Formula & Space group & System & Method & Remark & Result \\
\hline
the reaction Si2H6* + I* → SiH3SiH2* + HI* on Si-terminated TaSi2(10-12) & - & - & harmonic transition-state theory on RPBE//rev-vdW-DF2 & - & log10 of the backward rate constant in site⁻¹ s⁻¹ at 300 °C and unit coverages 10.9 \\
second intermediate in the aqueous cleavage of the Si-O bond of SiH-O at a corner of the cage Si4O6, whose other corners bear H (a cluster model of hydrogen silsesquioxane) by water & - & 3 further explicit waters, in pure water, associative path; at this point: adduct & B3LYP-D4/C-PCM & - & Si–O(leaving group) distance 1.920 Å \\
the reaction Zn(C2H5)2* → Zn(C2H5)* + C2H5* on Cu(111) & - & - & RPBE//rev-vdW-DF2 & it probably has a faster way to split; no saddle, as the path falls straight to the products; a reactant or product has no intact minimum & barrier along the proposed path, relative to the gas-phase reactant 0.40 eV \\
baddeleyite-type HfO$_{2}$ & - & W interstitial (W$_\text{i}$), charge -3, spin 1/2, about C1 symmetry, nucleus: Hf with 7 O at 2.10 to 2.27 Å and 1 W at 2.57 Å, 2.57 Å from the atom with the most spin & PBEsol on HSE06 geometries & this charge is never the stable one & Voronoi spin population of the atom 0.148 electrons \\
dissociation of adsorbed B2 into 2 adsorbed B atoms on Al/Co-terminated CoAl(110) & - & - & harmonic transition-state theory on RPBE//rev-vdW-DF2 & the saddle has no imaginary mode on a rigid slab & log10 of the backward rate constant in site⁻¹ s⁻¹ at 300 °C and unit coverages 3.5 \\
Al(Me-amd)I* → AlI* + Me-amd* on the Al/Ir-terminated IrAl(110) surface & - & Me-amd: N,N'-dimethylacetamidinate & optB88-vdW//rev-vdW-DF2 & this method puts whole depositions too far uphill & ΔE$_{rxn}$ (species adsorbed separately) 0.48 eV \\
alpha-cristobalite SiO$_{2}$ (101) surface, single silanol coverage 4.9 /nm² & - & reaction O-Hf(NEt2)3* + H2O + H2O → O-Hf(NEt2)2(OH)* + HNEt2 + H2O (co-reactant's ligand exchange; following O-H* + Hf(NEt2)4 → O-Hf(NEt2)3* + HNEt2; the grafted Hf is bonded to one O and one OH of the surface), slab model with a 1.63 nm² lateral cell & r2SCAN+rVV10 & - & R(H-O) in the transition-state geometry, new bond 1.49 Å; R(H-N) in the transition-state geometry, new bond 1.47 Å; R(Hf-O) in the transition-state geometry, new bond 2.23 Å; R(O-H) in the transition-state geometry, shorter of the two bonds broken 1.03 Å; transition-state interatomic distance of the O–H bond broken in the reaction, larger of two values 1.09 Å; R(Hf-N) in the transition-state geometry, bond broken 2.15 Å \\
SiF$_{4}$ on the Ni/Si-terminated (111) surface of NiSi & - & - & rev-vdW-DF2 & - & change in zero-point vibrational energy (ZPVE) upon adsorption 0.02 eV; net charge of the adsorbed species by Bader analysis -0.06 e; adsorbate-induced work function change, one adsorbate per 1.16 nm² -0.03 eV; wavenumber of the stiffest harmonic adsorbate mode 983 cm^-1 \\
Si$_{3}$N$_{4}$ in the amorphous state & - & reaction Si-N + H2 → Si-H + H-N of one molecule with one Si-N bond, for one representative 1.74 Å Si–N bond, attacked Si coordinated by 4 N, leaving N by 3 Si, at 93° and 145° to the breaking bond & r2SCAN+rVV10 & this method missed its lab check on reaction energies; a learned potential made the glass; the attacked bond doesn't fully break & Gibbs energy of reaction Δ$_{r}$G (25 °C, all partial pressures 1 bar) 1.73 eV; Gibbs energy of reaction Δ$_{r}$G (400 °C, all partial pressures 1 bar) 2.25 eV; Gibbs energy of reaction Δ$_{r}$G (900 °C, all partial pressures 1 bar) 2.95 eV \\
β-Ga$_{2}$O$_{3}$ & C2/m & H–O defect pair (H$_\text{i}$–O$_\text{i}$), q = +1, 3-fold coordinated O site, host O–Ga bond lengths 1.84–1.94 Å & r2SCAN meta-GGA & such values missed their lab check & initial-state ΔBE(O 1s) vs. defect-free crystal (single atom at r = 0.7 Å from defect center) 1.68 eV; initial-state ΔBE(O 1s) vs. defect-free crystal (single atom at r = 1.7 Å from defect center) 1.75 eV; initial-state ΔBE(O 1s) vs. defect-free crystal (single atom at r = 1.9 Å from defect center) 2.23 eV; initial-state ΔBE(O 1s) vs. defect-free crystal (single atom at r = 2.5 Å from defect center) 0.19 eV; initial-state ΔBE(O 1s) vs. defect-free crystal (single atom at r = 2.6 Å from defect center) 0.24 eV; initial-state ΔBE(O 1s) vs. defect-free crystal (single atom at r = 2.8 Å from defect center) 0.53 eV \\
wurtzite AlN & - & (0001) film at -2% biaxial strain, uniform polarization reversal through the layered hexagonal structure & DFT-LDA & - & P$_{s}$ = ΔP/2 along the c axis 146.3 μC/cm2 \\
Al(C$_{2}$H$_{5}$)$_{3}$Cl(ads) + Ti(CH$_{3}$)Cl$_{2}$(ads) → Al(C$_{2}$H$_{5}$)$_{2}$Cl(ads) + Ti(C$_{2}$H$_{5}$)(CH$_{3}$)Cl$_{2}$(ads) on Al-terminated γ-TiAl(110) & - & - & optB88-vdW//rev-vdW-DF2 & the same calculation in rev-vdW-DF2 missed its lab check & E$_{a}$ relative to separately adsorbed reactants 0.34 eV \\